Compound  Space group  System  Functional  Remark  Mean electron effective mass [m_e]
trigonal In4Ga4Se7Te  P3m1  -  r2SCAN+D3(BJ)  -  0.13
tetragonal GeSe2  P4_12_12  -  r2SCAN  -  0.57
RaAg2SiS4  I222  +2.4% shear strain between [010] and [001]  r2SCAN  -  0.28
cubic Xe  Fm-3m  at 4 GPa  PBEsol+D3  -  0.43
monoclinic ScTaO4  P2_1  +1.5% shear strain between [100] and [010]  r2SCAN  doubtful: the cell may not be fully relaxed  2.23
orthorhombic Au2SiSe3  Cmc2_1  -  r2SCAN  -  0.43
trigonal CsAlSe2O8  P-3m1  at 8 GPa  mTASK  -  0.59
monoclinic NiWO4  P2/c  at 4 GPa  r2SCAN  -  1.00
SrZrTi2O7  C2  -  r2SCAN-L  -  2.08
cubic spinel Ge3N4  -  -1.6% biaxial strain in the (110) plane  PBEsol  -  0.35
α-AgGaO2  -  +1.6% uniaxial strain along [0001]  PBEsol  -  0.31
orthorhombic ScGeNO2  I2_12_12_1  -  TM  -  0.53
triclinic C6H5BrN2  P-1  -  r2SCAN+D3(BJ)  doubtful  6.83
Ba3SrGe2O6  P-3m1  -1% biaxial strain in the (10-10) plane  HSE06  doubtful  0.94
cubic Rb3TaS4  I-43m  on the lattice of Rb3TaSe4  r2SCAN  -  0.95
triclinic C22H18O2  P-1  at 1 GPa  HSE06+D3(BJ)  doubtful: the cell isn't fully relaxed  8.34